Calculations on ZrTaGaC [P-3m1, No. 164] (P-3m1 order with 17% unlike pairs) with PET-OMat-S (machine-learned potential) yield a total energy minus that of the P-3m1 configuration in which 0% of pairs are unlike of -14.75 meV per atom. Calculations on MnCu4Hg5 [P4/mmm, No. 123] (+2.4% biaxial strain in the (001) plane, other dimensions held) with DFT (r2SCAN) yield a ⟨dNN⟩ of 2.822 Å, a min. Hg–1NN distance of 2.804 Å and a largest Hg–ligand distance in the first coordination shell of 3.728 Å. With DFT (r2SCAN), we obtain for YLuFe2CGe2 [Cm, No. 8] a density of 8.102 g/cm³, a ⟨dNN⟩ of 2.149 Å, a unit-cell parameter a of 10.57 Å, a b lattice parameter of 3.927 Å, a c lattice constant of 6.722 Å and a lattice angle β of the conventional cell of 128.5 degrees. Calculations on TaPt6Pb [Amm2, No. 38] (+0.5% biaxial strain in the (100) plane) with hybrid DFT (HSE06) yield a density of electronic states g(E) within roughly 0.4 eV on either side of the Fermi level of 0.368 states/eV per atom. With PBEsol+D3(BJ), we obtain for Cd8SeS3Te4 [C2, No. 5] (remark: doubtful: it includes the strain energy of another functional's geometry) a ΔHf of -0.42 eV atom⁻¹. Calculations on delafossite silver indium oxide (-1% biaxial strain in the (11-20) plane) with hybrid DFT (HSE06) yield a CBM effective mass of 0.33 m0. With HSE06+D3(BJ), we obtain for CH3SiNO [Pnma] (at 4 GPa) (remark: without LO-TO splitting) an ω_max(Γ) of 2414 cm^-1. With DFT (r2SCAN), we obtain for Nb6Mo5Co [Immm, No. 71] a ΔHf of -0.10 eV atom⁻¹.